DFT (LDA) predicts that cubic Dy-Cu-Pb compound DyCu₂Pb in Fm3̄m, #225 has a D(E) averaged from about 0.2 eV below to about 0.2 eV above E$_F$ of 1.929 states/eV per atom, a mean carrier speed at the Fermi energy of 1.394 10⁵ m/s, a spin polarisation of the electronic states near the Fermi level of -82.26 % and a largest on-site spin moment of 5.062 μ_B.